| compound | space group | method | room-temperature resistivity [μΩ-cm] | observed |
|---|---|---|---|---|
| CuAl | #6 | DFT-r2SCAN | 9.0 | CuAl (C2/m): resistivity = 11.4 μΩ cm |